B3LYP-D4/C-PCM with no outer waters run on [W(OH)₅(H₂O)]⁻(aq), distorted octahedral, triplet finished: largest harmonic vibrational wave number ν̃ = 3815 cm-1
B3LYP-D4/C-PCM with no outer waters run on [Co(H₂PO₄)(H₂O)₅]2+ cation in aqueous media, octahedral, singlet, ligand bound by 1 phosphoryl O, protonated at phosphoryl O ×2; ligand, in any protonation state: phosphate finished: largest harmonic vibrational wave number ν̃ = 3761 cm-1
B3LYP-D4/C-PCM with no outer waters run on [Ru(OH)₄(H₂O)₂]⁻(aq), octahedral, doublet finished: largest harmonic vibrational wave number ν̃ = 3804 cm-1
B3LYP-D4/C-PCM with no outer waters run on [La(C₅H₇O₂)(H₂O)₇]2+ cation in aqueous media, tricapped trigonal prismatic, singlet, ligand bound by 2 carbonyl O; ligand, in any protonation state: acetylacetonate finished: largest harmonic vibrational wave number ν̃ = 3845 cm-1
B3LYP-D4/C-PCM with no outer waters run on TeO₂F₃(OH)²⁻ (aq), octahedral, singlet finished: largest harmonic vibrational wave number ν̃ = 3742 cm-1
B3LYP-D4/C-PCM with no outer waters run on SiO₂F₂²⁻ (aq), tetrahedral, singlet finished: largest harmonic vibrational wave number ν̃ = 1067 cm-1
B3LYP-D4/C-PCM with no outer waters run on [Fe(C₆H₄NO₂)(H₂O)₄]2+ cation in aqueous media, octahedral, sextet, ligand bound by 1 carboxyl O and 1 ring N; ligand, in any protonation state: picolinate finished: largest harmonic vibrational wave number ν̃ = 3797 cm-1
B3LYP-D4/C-PCM with no outer waters run on aqueous-phase [In(CH₃N₅)(OH)₂(H₂O)₃]+, distorted octahedral, singlet, ligand bound by 1 ring N, protonated at ring N; ligand, in any protonation state: 5-aminotetrazolate finished: largest harmonic vibrational wave number ν̃ = 3811 cm-1
B3LYP-D4/C-PCM with no outer waters run on InF₆³⁻ (aq), octahedral, singlet finished: largest harmonic vibrational wave number ν̃ = 437 cm-1
B3LYP-D4/C-PCM with no outer waters run on aqueous [MoO2(H2PO4)2(H2O)2], distorted octahedral, singlet, ligand bound by 2 phosphoryl O, protonated at phosphoryl O ×4; ligand, in any protonation state: phosphate finished: largest harmonic vibrational wave number ν̃ = 3756 cm-1
B3LYP-D4/C-PCM with no outer waters run on aqueous-phase [Zr(H₂NSO₃)(OH)₃(H₂O)₃], capped octahedral, singlet, ligand bound by 1 sulfuryl O; ligand, in any protonation state: sulfamate finished: largest harmonic vibrational wave number ν̃ = 3819 cm-1
B3LYP-D4/C-PCM with no outer waters run on aqueous-phase [GaCl₂(H₂O)₄]+, octahedral, singlet finished: largest harmonic vibrational wave number ν̃ = 3785 cm-1